{"formula": "CaCdBi4O12", "sg": "#6", "xc": "AM05", "conduction-band effective mass [m_0]": 0.62}